Simulation summary

[DD-PBE0 on HSE06 geometries] gallium nitride (GaN), complex of Fe at the Ga position and As at the N position (Fe_Ga–As_N), charge 0, spin 5/2, about C3v symmetry, nucleus: Ga with 4 N at 1.94 to 1.96 Å, 3.22 Å from the atom with the most spin, mean of 6 alike: nuclear quadrupole coupling constant (NQCC) of gallium-69 = 5.40 MHz, net spin within the atom's Voronoi cell = 0.009 electrons